## glassy Al0.55Si0.45O1.07N0.437
r2SCAN+rVV10 results
remark: a learned potential made the glass
density d: 2.91 g/cm3

## amorphous Ge39Sb19Te22Se20
r2SCAN+rVV10 results
remark: a learned potential made the glass
density d: 5.38 g/cm3

## amorphous Si42B37Al21 oxynitride with 47% N
r2SCAN+rVV10 results
remark: a learned potential made the glass
volumetric mass density: 2.550 g/cm3
Young modulus: 126.412 GPa
average number of nearest neighbors per cation: 3.663
bond length averaged over all bonds: 1.643 Å
formation energy E_f: -1.917 eV atom⁻¹

## glassy Si0.65Al0.35O0.678N0.765
r2SCAN+rVV10 results
remark: a learned potential made the glass
density d: 2.87 g/cm3

## non-crystalline Al–Si–Hf–O–N (25.2 at.% Al, 9.2 at.% Si, 7.6 at.% Hf, 31.3 at.% O and 26.7 at.% N)
r2SCAN+rVV10 results
remark: a learned potential made the glass
volumetric mass density: 4.666 g/cm3
Young modulus: 185.776 GPa
average number of nearest neighbors per cation: 4.562
bond length averaged over all bonds: 1.891 Å
formation energy E_f: -2.321 eV atom⁻¹

## amorphous Ge36As20Se25Te19
r2SCAN+rVV10 results
remark: a learned potential made the glass
volumetric mass density: 4.890 g/cm3
Young modulus: 26.938 GPa
average atomic coordination: 2.913
bond length averaged over all bonds: 2.511 Å
formation energy E_f: -0.022 eV atom⁻¹

## glassy As13Se58S29
r2SCAN+rVV10 results
remark: a learned potential made the glass
density d: 3.61 g/cm3

## melt-quenched amorphous Zr53Hf34P13
DFT-r2SCAN results
remark: a learned potential made the glass; some cells are partly ordered
density d: 8.75 g/cm3

## amorphous Co79Zr13Si8
DFT-r2SCAN results
remark: a learned potential made the glass
density d: 8.14 g/cm3

## glassy 83TiO2-17SiO2 (mol%)
r2SCAN+rVV10 results
remark: a learned potential made the glass
volumetric mass density: 3.569 g/cm3
Young modulus: 113.609 GPa
average number of nearest neighbors per cation: 5.282
bond length averaged over all bonds: 1.900 Å
formation energy E_f: -3.213 eV atom⁻¹

## glassy Ge40Si17Se28.8S14.2
a learned potential results
volumetric mass density: 3.794 g/cm3
atomic number density: 37.381 atoms/nm³
average coordination number Z: 3.125

## amorphous Al51Ta25Zr24 oxide
r2SCAN+rVV10 results
remark: a learned potential made the glass
volumetric mass density: 5.423 g/cm3
Young modulus: 140.771 GPa
average number of nearest neighbors per cation: 5.388
bond length averaged over all bonds: 1.951 Å
formation energy E_f: -3.267 eV atom⁻¹

## glassy 37Nb2O5-63HfO2 (mol%)
r2SCAN+rVV10 results
remark: a learned potential made the glass
density d: 6.35 g/cm3

## glassy 75In2O3-25Ga2O3 (mol%)
r2SCAN+rVV10 results
remark: a learned potential made the glass
density d: 6.51 g/cm3

## melt-quenched amorphous Fe62P17Co14Ni7
DFT-r2SCAN results
remark: a learned potential made the glass; some cells are partly ordered
density d: 7.43 g/cm3

## glassy 52SnO2-28ZnO-20GeO2 (mol%)
r2SCAN+rVV10 results
remark: a learned potential made the glass
density d: 5.96 g/cm3

## glassy 89SiO2-11ZrO2 (mol%)
r2SCAN+rVV10 results
remark: a learned potential made the glass; the cells have voids
density d: 2.48 g/cm3

## melt-quenched amorphous Co88Zr12
DFT-r2SCAN results
remark: a learned potential made the glass
density d: 8.53 g/cm3

## glassy Ge18Sb11Si10Te61
r2SCAN+rVV10 results
remark: a learned potential made the glass
volumetric mass density: 5.255 g/cm3
Young modulus: 21.254 GPa
average atomic coordination: 2.750
bond length averaged over all bonds: 2.701 Å
formation energy E_f: 0.021 eV atom⁻¹

## glassy 17Al2O3-31.6TiO2-29.2ZrO2-22.2HfO2 (mol%)
r2SCAN+rVV10 results
remark: a learned potential made the glass
density d: 5.39 g/cm3

## glassy 44.8ZnO-21.2In2O3-33.9SiO2 (mol%)
r2SCAN+rVV10 results
remark: a learned potential made the glass
volumetric mass density: 5.156 g/cm3
Young modulus: 91.628 GPa
average number of nearest neighbors per cation: 4.638
bond length averaged over all bonds: 1.972 Å
formation energy E_f: -2.114 eV atom⁻¹

## glassy 58SiO2-35SrO-7BaO (mol%)
r2SCAN+rVV10 results
remark: a learned potential made the glass
density d: 3.45 g/cm3

## glassy Sb35Ge7Se58
r2SCAN+rVV10 results
remark: a learned potential made the glass
volumetric mass density: 5.040 g/cm3
Young modulus: 18.105 GPa
average atomic coordination: 2.587
bond length averaged over all bonds: 2.603 Å
formation energy E_f: -0.178 eV atom⁻¹

## amorphous Al80B13Ca7 oxide
r2SCAN+rVV10 results
remark: a learned potential made the glass
volumetric mass density: 3.010 g/cm3
Young modulus: 126.374 GPa
average number of nearest neighbors per cation: 4.510
bond length averaged over all bonds: 1.827 Å
formation energy E_f: -3.144 eV atom⁻¹